Simulation summary

When the reaction Si-N + HCl → Si-Cl + H-N of one molecule with one Si-N bond in glassy Si4O5N2 (one 1.75 Å Si-N bond singled out for a low TS, attacked Si center bearing 2 O and 2 N, outgoing N attached to 3 Si with its other bonds 115° and 129° from the one that breaks) is calculated with PBE0-D3(BJ) on r2SCAN+rVV10 geometries (remark: barely checked against measurements; a learned potential made the glass; probably about 0.2 eV too low, to judge by coupled cluster on molecules; the attacked bond doesn't fully break), the ETS (vs. free gas + empty glass) is 0.09 eV and the activation barrier ΔE‡ referenced to the molecule's most stable precursor state at the bond is 0.55 eV.

We ran rev-vdW-DF2 on r2SCAN+rVV10 geometries on the reaction B-O + H2S → B-SH + H-O of one molecule with one B-O bond in borophosphosilicate glass with three B and two P to 14 Si (modelled as Si28B6P4O75) (mean over 3 typical bonds) (remark: barely checked against measurements; the glass is a bond-switching model; probably about 0.2 eV too low, to judge by coupled cluster on molecules; at some sites the attacked bond doesn't fully break) and found that its ETS (vs. free gas + empty glass) is 1.83 eV and its activation barrier ΔE‡ referenced to the molecule's most stable precursor state at the bond is 1.81 eV.

When the reaction Ga-O + CH3OH → Ga-OCH3 + H-O of one molecule with one Ga-O bond in glassy InGaZnO4 (minimum from a search over such bonds) is calculated with r2SCAN+rVV10 (remark: barely checked against measurements; a learned potential made the glass; probably about 0.2 eV too low, to judge by coupled cluster on molecules; the search is unsure in glasses with a metal; the molecule may have easier ways to react), the ETS (vs. free gas + empty glass) is 0.56 eV.

When the reaction Si-Si + H2 → Si-H + H-Si of one molecule with one Si-Si bond in SiOₓ (amorphous, x = 1.75, cell formula Si40O70) (minimum from a search over such bonds) is calculated with r2SCAN on r2SCAN+rVV10 geometries (remark: barely checked against measurements; the glass is a bond-switching model; probably about 0.2 eV too low, to judge by coupled cluster on molecules), the ETS (vs. free gas + empty glass) is 2.35 eV.

When the reaction Si-O + HBr → Si-Br + H-O of one molecule with one Si-O bond in fluorinated silica glass (SiOF) at 7 at.% F (simulated as Si36F8O68) (minimum from a search over such bonds) is calculated with rev-vdW-DF2 on r2SCAN+rVV10 geometries (remark: barely checked against measurements; the glass is a bond-switching model; probably about 0.2 eV too low, to judge by coupled cluster on molecules), the ETS (vs. free gas + empty glass) is 0.88 eV.

We ran RPBE//r2SCAN+rVV10 on the etch step (*O)2SiF2 + Cl(g) → (*O)SiClF2 + *O• (Cl• breaking the Si-O back bond, from the Si side) on amorphous SiO2 film surface carrying 4.1 fluorine atoms per nm² (four-coordinate silicon site, initial bond distances 1.56 and 1.58 Å to fluorine, 1.60 and 1.61 Å to oxygen, 1.45 nm² cell) (remark: r2SCAN+rVV10 missed its lab check on barriers; a lower path may exist; one patch of a glass that a learned potential made; one site of one small amorphous model; semilocal DFT tends to lower or remove radicals' barriers; the surface is metastable, as it has a lower form; without the halogen atom's spin-orbit coupling) and found that its apparent activation barrier relative to the separated reactants is 1.50 eV.

When the reaction B-N + CH3OH → B-OCH3 + H-N of one molecule with one B-N bond in amorphous SiBCN with 8 at.% H (Si28B24N54C8H10 model) (one scissile bond of 1.46 Å, chosen for a low-energy TS, B under attack linked to 2 N and 1 C, leaving-group N linked to 1 B and 2 Si at 109° and 114° to the scissile bond) is calculated with rev-vdW-DF2 on r2SCAN+rVV10 geometries (remark: barely checked against measurements; the glass is a bond-switching model; this glass's gap and easiest reactions may be those of defects; probably about 0.2 eV too low, to judge by coupled cluster on molecules; the attacked bond doesn't fully break), the ETS (vs. free gas + empty glass) is -0.02 eV and the activation barrier ΔE‡ referenced to the molecule's most stable precursor state at the bond is 0.70 eV.

We ran PBE0-D3(BJ) on r2SCAN+rVV10 geometries on the reaction Si-H + HBr → Si-Br + H2 of one molecule with one Si-H bond in silicon (amorphous, hydrogenated, 10 at.% H, cell formula H12Si108) (cleaving one typical 1.5 Å bond, attacked Si center with r_Si–H = 1.50 Å and r_Si–Si = 2.33/2.35/2.48 Å, leaving H coordinated by 1 Si) (remark: barely checked against measurements; a learned potential made the glass; some cells of the glass have a lower form; probably about 0.2 eV too low, to judge by coupled cluster on molecules) and found that its ETS (vs. free gas + empty glass) is 0.91 eV.

We ran rev-vdW-DF2 on r2SCAN+rVV10 geometries on the reaction Si-N + CH3OH → Si-OCH3 + H-N of one molecule with one Si-N bond in glassy Si2N2O (3-bond average, typical sites) (remark: barely checked against measurements; a learned potential made the glass; probably about 0.2 eV too low, to judge by coupled cluster on molecules; at some sites the attacked bond doesn't fully break) and found that its ETS (vs. free gas + empty glass) is 3.15 eV.

We ran rev-vdW-DF2 on r2SCAN+rVV10 geometries on the reaction Na-O + H2 → Na-H + H-O of one molecule with one Na-O bond in glassy Na2Si2O5 (at a representative 2.24 Å Na–O bond, with the attacked Na coordinated by 5 O, and the leaving O by 1 Si and 3 Na at 86°, 116° and 120° to that bond) (remark: barely checked against measurements; a learned potential made the glass; other bonds change too; probably about 0.2 eV too low, to judge by coupled cluster on molecules; the search is unsure in glasses with a metal; the attacked bond doesn't fully break; includes a lasting rearrangement of the glass) and found that its ETS (vs. free gas + empty glass) is 1.77 eV.

When the reaction CoCp(CO)2 → Co(C5H5)(CO)* + CO* (dissociative adsorption) on pristine Cu(110) surface (surface supercell of 1.08 nm²) is calculated with r2SCAN+rVV10 (remark: this method missed its lab check on barriers; a higher saddle may lie on the way; a structure isn't fully relaxed), the relative energy of the transition state (zero = separated reactants) is -1.70 eV and the Ea,rev is 0.51 eV.

We ran r2SCAN+rVV10 on the reaction W-O + H2O → W-OH + H-O of one molecule with one W-O bond in glassy WO3 (representative W–O bond, 1.69 Å long, attacked W 5-coordinated by O, leaving O 1-coordinated by W) (remark: barely checked against measurements; a learned potential made the glass; its cells are open ones, with large voids; probably about 0.2 eV too low, to judge by coupled cluster on molecules; the search is unsure in glasses with a metal; the attacked bond doesn't fully break) and found that its ETS (vs. free gas + empty glass) is 0.28 eV and its activation barrier ΔE‡ referenced to the molecule's most stable precursor state at the bond is 1.01 eV.

We ran r2SCAN on r2SCAN+rVV10 geometries on the reaction Ti-O + H2S → Ti-SH + H-O of one molecule with one Ti-O bond in glassy TiO2 (2-bond average, typical sites) (remark: barely checked against measurements; a learned potential made the glass; probably about 0.2 eV too low, to judge by coupled cluster on molecules; the search is unsure in glasses with a metal; many such bonds gave no path; the molecule may have easier ways to react; at some sites the attacked bond doesn't fully break; at some sites it includes a lasting rearrangement of the glass) and found that its ETS (vs. free gas + empty glass) is 3.94 eV.

We ran r2SCAN+rVV10 on the etch step (*Ge)2(*GeCl)SiCl + Cl(g) → (*Ge)(*GeCl)SiCl2 + *Ge• (Cl• breaking the Si-Ge back bond, from the Si side) on Si0.5Ge0.5(100) (2×1) reconstruction with one Cl on each atom of the dimers (site with one Si atom initially bonded to one Cl (2.04 Å) and three Ge (2.38, 2.39, 2.46 Å), 1.22 nm² surface cell) (remark: this method missed its lab check on barriers; one random arrangement of the alloy; semilocal DFT tends to lower or remove radicals' barriers; the saddle may be that of another motion; without the halogen atom's spin-orbit coupling) and found that its apparent activation barrier relative to the separated reactants is -0.29 eV.

When the reaction Ta-N + H2 → Ta-H + H-N of one molecule with one Ta-N bond in glassy Ta3N5 (minimum from a search over such bonds) is calculated with rev-vdW-DF2 on r2SCAN+rVV10 geometries (remark: barely checked against measurements; a learned potential made the glass; probably about 0.2 eV too low, to judge by coupled cluster on molecules; the search is unsure in glasses with a metal; the attacked bond doesn't fully break), the ETS (vs. free gas + empty glass) is 0.78 eV.

When the reaction NH2N(CH3)2(g) → NH2* + N(CH3)2* (dissociative adsorption; NH2 goes to the In rest atom and N(CH3)2 to the In adatom) at an adatom and the nearest rest atom (bare In and bare In) on clean (2×2)-reconstructed InN(0001) with indium adatoms (surface supercell of 1.30 nm²) is calculated with HSE06-D3(BJ)//r2SCAN+rVV10 (remark: r2SCAN+rVV10 missed its lab check on barriers; its electronic state is in doubt), the relative energy of the transition state (zero = separated reactants) is -0.50 eV and the Ea,rev is 2.26 eV.

We ran PBE0-D3(BJ) on r2SCAN+rVV10 geometries on the reaction Si-CH3 + CH3OH → Si-OCH3 + CH4 of one molecule with one Si-CH3 bond in OSG network (SiCOH) of composition Si22C22O33H66 with as many CH3 groups as silicon atoms (one bond selected for low ETS, r = 1.84 Å, θ(Si–C–X) = 111°/111°/112°, nearest neighbors of attacked Si: 3 O and 1 C, of leaving C: 3 H and 1 Si) (remark: barely checked against measurements; the glass is a bond-switching model; probably about 0.2 eV too low, to judge by coupled cluster on molecules) and found that its ETS (vs. free gas + empty glass) is 1.63 eV and its activation barrier ΔE‡ referenced to the molecule's most stable precursor state at the bond is 2.15 eV.

When the reaction Sr-O + NH3 → Sr-NH2 + H-O of one molecule with one Sr-O bond in glassy SrTiO3 (at one 2.79 Å bond picked as typical, with the attacked Sr bonded to 8 O, and the leaving O to 3 Ti and 2 Sr at angles of 75°, 83°, 88° and 161° to the bond) is calculated with rev-vdW-DF2 on r2SCAN+rVV10 geometries (remark: barely checked against measurements; a learned potential made the glass; other bonds change too; probably about 0.2 eV too low, to judge by coupled cluster on molecules; the search is unsure in glasses with a metal; the attacked bond doesn't fully break), the ETS (vs. free gas + empty glass) is 1.78 eV and the activation barrier ΔE‡ referenced to the molecule's most stable precursor state at the bond is 0.59 eV.

When the reaction Ge-S + HBr → Ge-Br + H-S of one molecule with one Ge-S bond in glassy GeS2 (site selected as typical, Ge–S distance 2.22 Å, first shell of 4 S for the attacked Ge and 2 Ge for the leaving S, Ge–S–Ge = 106°) is calculated with r2SCAN on r2SCAN+rVV10 geometries (remark: barely checked against measurements; a learned potential made the glass; probably about 0.2 eV too low, to judge by coupled cluster on molecules; the highest of 2 saddles), the ETS (vs. free gas + empty glass) is 0.98 eV and the activation barrier ΔE‡ referenced to the molecule's most stable precursor state at the bond is 1.01 eV.

When the etch step (*Si)2SiI2 + I(g) → (*Si)SiI3 + *Si• (I• breaking the Si-Si back bond; once the site has reacted with 1 HI) on Si(111), with one H on each top Si atom (1.15 nm² cell) is calculated with r2SCAN+rVV10 (remark: this method missed its lab check on barriers; a barrierless path may exist; a lower path may exist; its electronic state is in doubt; semilocal DFT tends to lower or remove radicals' barriers; the path was followed in a higher electronic state; without the halogen atom's spin-orbit coupling), the apparent activation barrier relative to the separated reactants is 0.09 eV.

When the etch step (*Ge)2(*GeH)Ge(OH) + HBr(g) → (*Ge)2GeBr(OH) + *GeH2 (HBr breaking the Ge-Ge dimer bond) on (2×1)-reconstructed Ge(100) surface with one OH/H pair on every dimer and all OH on the same side of the row (the Ge atom with initial neighbours O 1.80 Å, Ge 2.44 Å, Ge 2.45 Å, Ge 2.51 Å, cleaving its 2.51 Å bond, 1.28 nm² slab cell) is calculated with HSE06-D3(BJ)//r2SCAN+rVV10 (remark: r2SCAN+rVV10 missed its lab check on barriers; a higher saddle may lie on the way), the transition state energy ETS referenced to the free reactants is 0.75 eV and the Ea,rev is 1.61 eV.

We ran PBE0-D3(BJ) on r2SCAN+rVV10 geometries on the reaction B-O + HCl → B-Cl + H-O of one molecule with one B-O bond in borosilicate glass with four B to 15 Si (modelled as Si30B8O72) (at one 1.37 Å bond picked for a low transition state, with the attacked B bonded to 3 O, and the leaving O to 1 B and 1 Si at an angle of 130° to the bond) (remark: barely checked against measurements; the glass is a bond-switching model; probably about 0.2 eV too low, to judge by coupled cluster on molecules; the attacked bond doesn't fully break) and found that its ETS (vs. free gas + empty glass) is 0.47 eV and its activation barrier ΔE‡ referenced to the molecule's most stable precursor state at the bond is 0.94 eV.

When the reaction Ge-Se + HCl → Ge-Cl + H-Se of one molecule with one Ge-Se bond in glassy GeSe2 (minimum from a search over such bonds) is calculated with rev-vdW-DF2 on r2SCAN+rVV10 geometries (remark: barely checked against measurements; a learned potential made the glass; probably about 0.2 eV too low, to judge by coupled cluster on molecules), the ETS (vs. free gas + empty glass) is 0.14 eV.

We ran PBE0-D3(BJ) on r2SCAN+rVV10 geometries on the reaction Si-O + H2S → Si-SH + H-O of one molecule with one Si-O bond in amorphous SiOCN with 11% H (modelled as Si40O40N18C10H14) (lowest found in a search over such bonds) (remark: barely checked against measurements; the glass is a bond-switching model; probably about 0.2 eV too low, to judge by coupled cluster on molecules) and found that its ETS (vs. free gas + empty glass) is 0.90 eV.

When the reaction Al-O + CH3OH → Al-OCH3 + H-O of one molecule with one Al-O bond in glassy LaAlO3 (2-bond average, typical sites) is calculated with rev-vdW-DF2 on r2SCAN+rVV10 geometries (remark: barely checked against measurements; a learned potential made the glass; probably about 0.2 eV too low, to judge by coupled cluster on molecules; the search is unsure in glasses with a metal; many such bonds gave no path; the molecule may have easier ways to react; at some sites the attacked bond doesn't fully break; at some sites a higher saddle may lie on the way), the ETS (vs. free gas + empty glass) is 3.19 eV.

We ran rev-vdW-DF2 on r2SCAN+rVV10 geometries on the reaction Mg-O + HF → Mg-F + H-O of one molecule with one Mg-O bond in amorphous MgAl2O4 (at one 1.96 Å bond picked for a low transition state, with the attacked Mg bonded to 5 O, and the leaving O to 2 Al and 1 Mg at angles of 109° and 133° to the bond) (remark: barely checked against measurements; a learned potential made the glass; other bonds change too; probably about 0.2 eV too low, to judge by coupled cluster on molecules; the search is unsure in glasses with a metal; the attacked bond doesn't fully break) and found that its ETS (vs. free gas + empty glass) is -0.27 eV.

When the reaction O-H* + BCl3 → O-BCl2* + HCl (first ligand exchange) on hydroxylated monoclinic HfO2(-111), with 2.3 terminal OH and 2.3 bridging OH per nm² (simulation cell of area 1.31 nm²) is calculated with RPBE//r2SCAN+rVV10 (remark: r2SCAN+rVV10 missed its lab check on barriers; a higher saddle may lie on the way; the saddle may be that of another motion), the transition state energy ETS referenced to the non-interacting reactants is -0.30 eV and the backward barrier from an intermediate is 0.41 eV.

We ran r2SCAN+rVV10 on the reaction Si-C + HBr → Si-Br + H-C of one molecule with one Si-C bond in organosilicate glass (SiCOH) with CH2 as a quarter of its bridges (modelled as Si32C16O48H32) (lowest found in a search over such bonds) (remark: barely checked against measurements; the glass is a bond-switching model; probably about 0.2 eV too low, to judge by coupled cluster on molecules) and found that its ETS (vs. free gas + empty glass) is 0.88 eV.

We ran RPBE//r2SCAN+rVV10 on the etch step (*N)SiF3 + HF(g) + H2O(g) → *NH + H2O(g) + SiF4(g) (HF breaking the last Si-N back bond, with H2O as the proton's relay; once the site has reacted with 2 HF) on amorphous Si3N4 functionalized with NH2 (4.3/nm²) and NH (4.3/nm²) (Si site with initial Si-F bond lengths of 1.58, 1.58 and 1.58 Å and Si-N of 1.67 Å, cleavage of the 1.67 Å bond, 1.16 nm² surface cell) (remark: r2SCAN+rVV10 missed its lab check on barriers; its edge-sharing tetrahedra may be unusually reactive; one patch of a glass that a learned potential made; one site of one small amorphous model; the surface is metastable, as it has a lower form) and found that its transition state energy ETS referenced to the free reactants is 1.04 eV and its energy barrier for the back reaction from the adsorbed product complex is 1.51 eV.

We ran rev-vdW-DF2 on r2SCAN+rVV10 geometries on the reaction Si-O + H2S → Si-SH + H-O of one molecule with one Si-O bond in amorphous HfSiO4 (lowest found in a search over such bonds) (remark: barely checked against measurements; a learned potential made the glass; probably about 0.2 eV too low, to judge by coupled cluster on molecules; the search is unsure in glasses with a metal; the molecule may have easier ways to react; the attacked bond doesn't fully break; a higher saddle may lie on the way) and found that its ETS (vs. free gas + empty glass) is 0.09 eV.

When the reaction Si-O + H2O → Si-OH + H-O of one molecule with one Si-O bond in glassy TiSi2O6 (site selected as typical, Si–O distance 1.61 Å, first shell of 4 O for the attacked Si and 2 Si for the leaving O, Si–O–Si = 134°) is calculated with r2SCAN+rVV10 (remark: barely checked against measurements; a learned potential made the glass; other bonds change too; probably about 0.2 eV too low, to judge by coupled cluster on molecules; the search is unsure in glasses with a metal; the attacked bond doesn't fully break; counted from a lower form of the glass), the ETS (vs. free gas + empty glass) is 1.23 eV.

When the reaction Si-O + H2S → Si-SH + H-O of one molecule with one Si-O bond in porous carbon-doped oxide (SiCOH) with a methyl-to-silicon ratio of 2:3 (Si27C18O45H54 supercell) (3-bond average, typical sites) is calculated with PBE0-D3(BJ) on r2SCAN+rVV10 geometries (remark: barely checked against measurements; the glass is a bond-switching model; probably about 0.2 eV too low, to judge by coupled cluster on molecules), the ETS (vs. free gas + empty glass) is 1.83 eV and the activation barrier ΔE‡ referenced to the molecule's most stable precursor state at the bond is 2.21 eV.